reaction ScCp3(g) + 3/2 [Al(N(CH3)2)3]2(g) → Al3Sc(s) + 9 CH3NCH2(g) + 15/2 C2H2(g) + 9/2 H2(g) by optB88-vdW//rev-vdW-DF2 (remark: this method missed its lab check, putting depositions too far uphill) => electronic reaction energy 33.38 eV, reaction free energy with each gas at 1 bar (200 °C) 16.72 eV, reaction free energy with each gas at 1 bar (300 °C) 13.74 eV, reaction free energy with each gas at 1 bar (400 °C) 10.76 eV
reaction Ru(MeCp)2(g) + 32/3 H2(g) → Ru(s) + 19/6 C2H4(g) + 17/3 CH4(g) by RPBE//rev-vdW-DF2 (remark: this method missed its lab check, putting depositions too far uphill) => electronic reaction energy -6.64 eV, reaction free energy with each gas at 1 bar (200 °C) -4.36 eV, reaction free energy with each gas at 1 bar (300 °C) -4.20 eV, reaction free energy with each gas at 1 bar (400 °C) -4.00 eV
net ALD reaction Ni(CH2CHCH2)2(g) + 2 SiH2I2(g) → NiSi2(s) + 2 I2(g) + 4 H2(g) + 3 C2H2(g) by r2SCAN+rVV10//rev-vdW-DF2 (remark: this method missed its lab check, putting depositions too far uphill) => electronic reaction energy 8.23 eV, reaction free energy with each gas at 1 bar (200 °C) 3.90 eV, reaction free energy with each gas at 1 bar (300 °C) 3.14 eV, reaction free energy with each gas at 1 bar (400 °C) 2.37 eV
reaction Rh(EtCp)(chd)(g) + 57/2 N2O(g) → Rh(s) + 13 CO2(g) + 6 H2(g) + 57/2 N2(g) + 5/2 H2O(g), chd: 1,3-cyclohexadiene by optB88-vdW//rev-vdW-DF2 (remark: this method missed its lab check, putting depositions too far uphill) => electronic reaction energy -67.68 eV, reaction free energy with each gas at 1 bar (200 °C) -84.07 eV, reaction free energy with each gas at 1 bar (300 °C) -86.99 eV, reaction free energy with each gas at 1 bar (400 °C) -89.99 eV
reaction Mo((CH3)3CN)2(N(CH3)2)2(g) + 6 SiH2Cl2(g) → MoSi2(s) + 2 CH3C(CH2)CH3(g) + 4 SiHCl3(g) + 2 CH3NCH2(g) + 6 H2(g) + N2(g) by optB88-vdW//rev-vdW-DF2 (remark: this method missed its lab check, putting depositions too far uphill) => electronic reaction energy 2.57 eV, reaction free energy with each gas at 1 bar (200 °C) -3.21 eV, reaction free energy with each gas at 1 bar (300 °C) -4.22 eV, reaction free energy with each gas at 1 bar (400 °C) -5.25 eV
reaction 5/4 Mo3Si(s) + SiH4(g) → 3/4 Mo5Si3(s) + 2 H2(g) by optB88-vdW//rev-vdW-DF2 (remark: not checked against measurements) => electronic reaction energy -0.76 eV, reaction free energy with each gas at 1 bar (200 °C) -1.29 eV, reaction free energy with each gas at 1 bar (300 °C) -1.38 eV, reaction free energy with each gas at 1 bar (400 °C) -1.49 eV
reaction RhH(PF3)4(g) + SiH3N(CH3)2(g) → RhSi(s) + 4 PF3(g) + CH3NCH2(g) + 5/2 H2(g) by rev-vdW-DF2 (remark: this method missed its lab check, putting depositions too far uphill) => electronic reaction energy 1.58 eV, reaction free energy with each gas at 1 bar (200 °C) -2.60 eV, reaction free energy with each gas at 1 bar (300 °C) -3.36 eV, reaction free energy with each gas at 1 bar (400 °C) -4.12 eV
reaction W((CH3)3CN)2(N(CH3)2)2(g) + 2 SiHCl3(g) + 3 H2(g) → WSi2(s) + 2 CH3C(CH2)CH3(g) + 2 CH3NCH2(g) + 6 HCl(g) + 2 NH3(g) by RPBE//rev-vdW-DF2 (remark: this method missed its lab check, putting depositions too far uphill) => electronic reaction energy 4.74 eV, reaction free energy with each gas at 1 bar (200 °C) 0.11 eV, reaction free energy with each gas at 1 bar (300 °C) -0.81 eV, reaction free energy with each gas at 1 bar (400 °C) -1.73 eV
the reaction 1/2 Ru(s) + N2O(g) → 1/2 RuO2(s) + N2(g) by rev-vdW-DF2 (remark: not checked against measurements) => electronic reaction energy -2.04 eV, reaction free energy with each gas at 1 bar (200 °C) -1.99 eV, reaction free energy with each gas at 1 bar (300 °C) -1.97 eV, reaction free energy with each gas at 1 bar (400 °C) -1.95 eV
reaction 3 Ir(C2H4)2Cp(g) + 5/3 Si3H8(g) → Ir3Si5(s) + 3 CpH(g) + 6 C2H4(g) + 31/6 H2(g) by RPBE//rev-vdW-DF2 (remark: this method missed its lab check, putting depositions too far uphill) => electronic reaction energy -6.17 eV, reaction free energy with each gas at 1 bar (200 °C) -12.27 eV, reaction free energy with each gas at 1 bar (300 °C) -13.46 eV, reaction free energy with each gas at 1 bar (400 °C) -14.63 eV
deposition of Mo(s) from MoF5(g) and 5/3 NH3(g), releasing 5/6 N2(g) and 5 HF(g) by optB88-vdW//rev-vdW-DF2 (remark: this method missed its lab check, putting depositions too far uphill) => electronic reaction energy 2.32 eV, reaction free energy with each gas at 1 bar (200 °C) 0.27 eV, reaction free energy with each gas at 1 bar (300 °C) -0.12 eV, reaction free energy with each gas at 1 bar (400 °C) -0.51 eV
the reaction NbI5(g) + 13/2 SiH2I2(g) → NbSi2(s) + 9/2 SiI4(g) + 13/2 H2(g) by r2SCAN+rVV10//rev-vdW-DF2 (remark: this method missed its lab check, putting depositions too far uphill) => electronic reaction energy -1.79 eV, reaction free energy with each gas at 1 bar (200 °C) -3.09 eV, reaction free energy with each gas at 1 bar (300 °C) -3.32 eV, reaction free energy with each gas at 1 bar (400 °C) -3.56 eV
reaction Co(Me-amd)2(g) + 2 SiH3N(CH3)2(g) → CoSi2(s) + 2 CH3NC(CH3)NCH2(g) + 2 CH3NCH2(g) + 5 H2(g), Me-amd: N,N'-dimethylacetamidinate by RPBE//rev-vdW-DF2 (remark: this method missed its lab check, putting depositions too far uphill) => electronic reaction energy 2.44 eV, reaction free energy with each gas at 1 bar (200 °C) -1.83 eV, reaction free energy with each gas at 1 bar (300 °C) -2.56 eV, reaction free energy with each gas at 1 bar (400 °C) -3.29 eV
the reaction 17/4 NbSi2(s) + Nb(N(CH3)2)5(g) → 5/4 Si3N4(s) + 21/4 NbC(s) + 19/4 SiC(s) + 15 H2(g) by optB88-vdW//rev-vdW-DF2 (remark: this method missed its lab check, putting depositions too far uphill) => electronic reaction energy -9.09 eV, reaction free energy with each gas at 1 bar (200 °C) -19.60 eV, reaction free energy with each gas at 1 bar (300 °C) -21.10 eV, reaction free energy with each gas at 1 bar (400 °C) -22.64 eV
the reaction WF6(g) + 3/2 SiH3CH3(g) → W(s) + 3/2 SiF4(g) + 9/4 H2(g) + 3/2 CH3(g) by rev-vdW-DF2 (remark: this method missed its lab check, putting depositions too far uphill) => electronic reaction energy -1.64 eV, reaction free energy with each gas at 1 bar (200 °C) -3.44 eV, reaction free energy with each gas at 1 bar (300 °C) -3.77 eV, reaction free energy with each gas at 1 bar (400 °C) -4.10 eV
reaction TaCp(CO)4(g) + 3 AlH3(N(CH3)3)(g) → Al3Ta(s) + CpH(g) + 3 N(CH3)3(g) + 4 CO(g) + 4 H2(g) by optB88-vdW//rev-vdW-DF2 (remark: this method missed its lab check, putting depositions too far uphill) => electronic reaction energy 3.39 eV, reaction free energy with each gas at 1 bar (200 °C) -1.90 eV, reaction free energy with each gas at 1 bar (300 °C) -2.92 eV, reaction free energy with each gas at 1 bar (400 °C) -3.95 eV
reaction Ir(CH2CHCH2)(CO)3(g) + Al(C2H5)3(g) → IrAl(s) + 5/6 CH3CHCH2(g) + 13/4 C2H4(g) + 3 CO(g) + H2(g) by r2SCAN+rVV10//rev-vdW-DF2 (remark: this method missed its lab check, putting depositions too far uphill) => electronic reaction energy 2.54 eV, reaction free energy with each gas at 1 bar (200 °C) -1.88 eV, reaction free energy with each gas at 1 bar (300 °C) -2.69 eV, reaction free energy with each gas at 1 bar (400 °C) -3.49 eV
reaction IrF6(g) + 2 NH3(g) → Ir(s) + N2(g) + 6 HF(g) by optB88-vdW//rev-vdW-DF2 (remark: this method missed its lab check, putting depositions too far uphill) => electronic reaction energy -4.04 eV, reaction free energy with each gas at 1 bar (200 °C) -6.95 eV, reaction free energy with each gas at 1 bar (300 °C) -7.51 eV, reaction free energy with each gas at 1 bar (400 °C) -8.07 eV
reaction 3 TiSi(s) + SiCl4(g) → 2 TiSi2(s) + TiCl4(g) by optB88-vdW//rev-vdW-DF2 (remark: this method missed its lab check, putting depositions too far uphill) => electronic reaction energy -0.42 eV, reaction free energy with each gas at 1 bar (200 °C) -0.58 eV, reaction free energy with each gas at 1 bar (300 °C) -0.61 eV, reaction free energy with each gas at 1 bar (400 °C) -0.64 eV
reaction Co(iPr-dad)2(g) → Co(s) + 10/3 CH3CHCH2(g) + 4 HCN(g) + 2 CH4(g), iPr-dad: 1,4-diisopropyl-1,4-diazabutadiene by rev-vdW-DF2 (remark: this method missed its lab check, putting depositions too far uphill) => electronic reaction energy 6.26 eV, reaction free energy with each gas at 1 bar (200 °C) -1.19 eV, reaction free energy with each gas at 1 bar (300 °C) -2.58 eV, reaction free energy with each gas at 1 bar (400 °C) -3.96 eV
reaction Ru(acac)3(g) + 2 SiH3Cl(g) → RuSi(s) + 3 CH3CHO(g) + 2 CH3CCH(g) + SiCl2(g) + 3 CO(g) + 7/2 H2(g), acac: acetylacetonate by optB88-vdW//rev-vdW-DF2 (remark: this method missed its lab check, putting depositions too far uphill) => electronic reaction energy 8.65 eV, reaction free energy with each gas at 1 bar (200 °C) 0.64 eV, reaction free energy with each gas at 1 bar (300 °C) -0.83 eV, reaction free energy with each gas at 1 bar (400 °C) -2.30 eV
reaction 2 NiCp2(g) + 3 SiH2Cl2(g) → Ni2Si(s) + 4 CpH(g) + 2 SiCl2(g) + 2 HCl(g) by r2SCAN+rVV10//rev-vdW-DF2 (remark: this method missed its lab check, putting depositions too far uphill) => electronic reaction energy 2.30 eV, reaction free energy with each gas at 1 bar (200 °C) 0.25 eV, reaction free energy with each gas at 1 bar (300 °C) -0.19 eV, reaction free energy with each gas at 1 bar (400 °C) -0.61 eV
reaction 3 Mo(N(CH3)2)4(g) + SiCl4(g) → Mo3Si(s) + 12 CH3NCH2(g) + 4 H2(g) + 4 HCl(g) by rev-vdW-DF2 (remark: this method missed its lab check, putting depositions too far uphill) => electronic reaction energy 11.39 eV, reaction free energy with each gas at 1 bar (200 °C) -1.93 eV, reaction free energy with each gas at 1 bar (300 °C) -4.28 eV, reaction free energy with each gas at 1 bar (400 °C) -6.65 eV
reaction (CH3)2NNH2(g) → N2(g) + 2 CH4(g) by optB88-vdW//rev-vdW-DF2 (remark: not checked against measurements) => electronic reaction energy -1.83 eV, reaction free energy with each gas at 1 bar (200 °C) -3.38 eV, reaction free energy with each gas at 1 bar (300 °C) -3.66 eV, reaction free energy with each gas at 1 bar (400 °C) -3.94 eV
reaction 1/2 TiSi2(s) + SiH2Cl2(g) → 2 Si(s) + 1/2 TiCl4(g) + H2(g) by r2SCAN+rVV10//rev-vdW-DF2 (remark: this method missed its lab check, putting depositions too far uphill) => electronic reaction energy -0.20 eV, reaction free energy with each gas at 1 bar (200 °C) -0.42 eV, reaction free energy with each gas at 1 bar (300 °C) -0.46 eV, reaction free energy with each gas at 1 bar (400 °C) -0.50 eV
reaction 2 IrAl(s) + Ir(CH2CHCH2)(CO)3(g) → Al2O3(s) + 3 Ir(s) + 19/4 C(s) + 5/4 CH4(g) by optB88-vdW//rev-vdW-DF2 (remark: this method missed its lab check, putting depositions too far uphill) => electronic reaction energy -10.53 eV, reaction free energy with each gas at 1 bar (200 °C) -9.72 eV, reaction free energy with each gas at 1 bar (300 °C) -9.56 eV, reaction free energy with each gas at 1 bar (400 °C) -9.38 eV
reaction 7 AlH3(N(CH3)3)(g) + Ti(CH3)Cl3(g) → Al3Ti(s) + AlH2(CH3)(g) + 3 AlH2Cl(g) + 7 N(CH3)3(g) + 13/2 H2(g) by rev-vdW-DF2 (remark: this method missed its lab check, putting depositions too far uphill) => electronic reaction energy 2.49 eV, reaction free energy with each gas at 1 bar (200 °C) -3.99 eV, reaction free energy with each gas at 1 bar (300 °C) -5.21 eV, reaction free energy with each gas at 1 bar (400 °C) -6.44 eV
the reaction 1/2 [RhCl(PF3)2]2(g) + 4/3 AlH3(N(CH3)3)(g) → RhAl(s) + 1/3 AlCl3(g) + 4/3 N(CH3)3(g) + 2 PF3(g) + 2 H2(g) by optB88-vdW//rev-vdW-DF2 (remark: this method missed its lab check, putting depositions too far uphill) => electronic reaction energy -1.81 eV, reaction free energy with each gas at 1 bar (200 °C) -4.55 eV, reaction free energy with each gas at 1 bar (300 °C) -5.07 eV, reaction free energy with each gas at 1 bar (400 °C) -5.59 eV
reaction Al(C2H5)3(g) → 1/4 Al4C3(s) + 3/2 C(s) + 15/4 CH4(g) by optB88-vdW//rev-vdW-DF2 (remark: this method missed its lab check, putting depositions too far uphill) => electronic reaction energy -2.47 eV, reaction free energy with each gas at 1 bar (200 °C) -3.97 eV, reaction free energy with each gas at 1 bar (300 °C) -4.24 eV, reaction free energy with each gas at 1 bar (400 °C) -4.50 eV
reaction Ir(acac)3(g) + 9/2 Al(CH3)2Cl(g) → IrAl3(s) + 3/2 AlCl3(g) + 3 CH2CCHCCH(g) + 6 CO(g) + 27/2 H2(g) + 3 CH3(g), acac: acetylacetonate by r2SCAN+rVV10//rev-vdW-DF2 (remark: this method missed its lab check, putting depositions too far uphill) => electronic reaction energy 28.56 eV, reaction free energy with each gas at 1 bar (200 °C) 11.25 eV, reaction free energy with each gas at 1 bar (300 °C) 8.37 eV, reaction free energy with each gas at 1 bar (400 °C) 5.47 eV
reaction 3 RhSi(s) + SiH4(g) → Rh3Si4(s) + 2 H2(g) by rev-vdW-DF2 (remark: not checked against measurements) => electronic reaction energy -0.26 eV, reaction free energy with each gas at 1 bar (200 °C) -0.77 eV, reaction free energy with each gas at 1 bar (300 °C) -0.87 eV, reaction free energy with each gas at 1 bar (400 °C) -0.97 eV
reaction Cu(acac)2(g) + 4 Al(CH3)3(g) → CuAl2(s) + 2 Al(acac)(CH3)2(g) + 8/3 CH3CCH(g) + 20/3 H2(g), acac: acetylacetonate by RPBE//rev-vdW-DF2 (remark: this method missed its lab check, putting depositions too far uphill) => electronic reaction energy 2.53 eV, reaction free energy with each gas at 1 bar (200 °C) -1.46 eV, reaction free energy with each gas at 1 bar (300 °C) -2.07 eV, reaction free energy with each gas at 1 bar (400 °C) -2.69 eV